Computed values

Li2ZnTi3O8 (P2_13) was studied in DFT (PBEsol), where its lowest optical phonon frequency at Γ (imaginary shown as negative) equals 94.03 cm-1, its orientationally averaged electronic relative permittivity εr,∞ equals 4.993, its polarization-averaged long-wavelength refractive index equals 2.234 and its linear birefringence (e-ray index minus o-ray index) equals 0.000. ordered Mg0.5Zn0.5S (P3m1) was studied in PET-MAD-S 1.6 (machine-learned potential), where its lowest optical phonon frequency at Γ (imaginary shown as negative) equals 79.86 cm-1. Ti2NbVSi4 (Pmmm) was studied in PET-OMat-S (machine-learned potential), where its lowest optical phonon frequency at Γ (imaginary shown as negative) equals -65.22 cm-1. Co2PtTiSi2 (P-4m2) was studied in PET-OMat-S (machine-learned potential), where its lowest optical phonon frequency at Γ (imaginary shown as negative) equals 28.81 cm-1.